compound	space group	method	remark	result
TiOs2Ge	Fm-3m	HSE06	-	GH 151.8 GPa; isotropic Young's modulus in the Voigt–Reuss–Hill (VRH) scheme 388.2 GPa; stiffness matrix element C11 513.0 GPa; stiffness matrix element C12 182.5 GPa; stiffness matrix element C44 143.4 GPa; polycrystalline Poisson's ratio ν (Hill average) 0.279
PtRh4Au4	I4/mmm, #139	LDA	doubtful: it includes the strain energy of another functional's geometry	excess enthalpy over a mechanical mixture of I4/mmm Pt5Au4 and I4/mmm Rh5Au4 11.35 meV atom⁻¹